Simulation summary

| Formula | Space group | System | Theory | Remark | Result |
|---|---|---|---|---|---|
| (110)-oriented GaHf2Nb surface | #123 | 4.9 Å film | HSE06 | doubtful: it includes the strain energy of another functional's geometry | surface energy 1.9 J/m² |
| As3GaIn2 | #6 | neutral In vacancy (site 2 of 4), 24-atom cell, from the pure elements | r²SCAN | doubtful | defect formation energy 3.6 eV |
| (11-20)-oriented LaMgPd2 surface | #166 | 9.0 Å film | TM | - | density of states within about 0.2 eV of the Fermi level 0.618 states/eV per atom |
| TiNiSi-type GePtTi | - | - | BEEF-vdW | doubtful: it includes the strain energy of another functional's geometry | energy of formation -0.7 eV per atom |
| (001)-oriented AsLa5P4 surface | #71 | 10.6 Å film | HISS+SOC | doubtful: this k-mesh is coarse for a metal | work function 3.4 eV |
| F8Mo3O8W | #44 | - | r²SCAN+rVV10 | - | energy of mixing from WO2F2 and MoO2F2 in the Cmcm structure 3.497 meV/atom |
| Al5Co2 | #194 | - | optB86b-vdW | - | density of states within about 0.4 eV of the Fermi level 0.281 states/eV per atom |
| La2Pd5Zn2 | #123 | neutral interstitial Zn, 36-atom cell | HSE06 | - | density of states within about 0.4 eV of the Fermi level 0.350 states/eV per atom |
| MoSiTa | - | thin (010)-oriented layer, about 12 Å thick ({100} on the underlying tetragonal axes) | PBEsol | - | density of states within about 0.2 eV of the Fermi level 0.812 states/eV per atom |
| Zr3Ti3Au2 | Pmm2 | neutral Zr-on-Au antisite (site 1 of 2), 32-atom cell | r²SCAN | - | mean outward shift of the defect site's first shell of neighbours 0.038 Å; largest shift of a host atom 0.094 Å |
| RbMgBiCl6 | P312 | neutral Li interstitial, 27-atom cell | M08-SO | - | computed gap between filled and empty levels 4.209 eV; net spin moment of the cell 1 μB; largest spin moment on one atom 0.506 μB |
| (001)-oriented O3OsSr surface | #12 | 4.1 Å film | PBEsol | - | electron affinity 3.9 eV |